{"formula": "(2×1) Si(001) with H termination everywhere else", "case": "band of the antisymmetric Si-H stretch of SiH3 bonded to Si (2 modes per cell) at the reacting site after the step Si2H6(g) → SiH3* + SiH3* (at the two atoms of one dimer (bare Si and bare Ge)), in-plane cell area of 2.4 nm²", "xc": "r²SCAN+rVV10", "remark": "the product may have lower forms", "harmonic wavenumber (intensity-weighted mean) [cm-1]": 2206, "anharmonic wavenumber (Morse estimate) [cm-1]": 2128, "harmonic wavenumber with D in place of H [cm-1]": 1593}
{"formula": "alpha-quartz SiO2", "sg": "P3221", "case": "interstitial B, charge +3, C2 symmetry, local vibrational mode: the 2nd highest of 4, in a phonon gap", "xc": "HSE06 at r²SCAN's lattice", "remark": "its lab check passed, but had no case like this", "harmonic wavenumber [cm-1]": 981}
{"formula": "β-silicon nitride", "sg": "P6_3/m", "case": "Al–C defect pair (Al_Si–C_Si), charge -1, Cs symmetry, local vibrational mode: the highest of 2, in a phonon gap", "xc": "HSE06 at r²SCAN's lattice", "remark": "its lab check passed, but had no case like this", "harmonic wavenumber [cm-1]": 831}
{"formula": "α-Al2O3", "sg": "R-3c", "case": "C on O's site next to a vacancy of O, charge 0, C1 symmetry, local vibrational mode: the 2nd highest of 2, mainly a stretch of Al-C", "xc": "HSE06 at r²SCAN's lattice", "remark": "its lab check passed, but had no case like this; may lie within the host's longitudinal optical band", "harmonic wavenumber [cm-1]": 892}